Calculated properties

Crystal, Case, Functional, Remark, "Solute binding energy at the most stable site relative to a substitutional site in bulk Mo, negative if bound [eV]"
V segregant at the Σ3 (111)[11̄0] STGB in bcc Mo, one solute atom per 0.69 nm², r2SCAN, this method missed its lab check, -0.01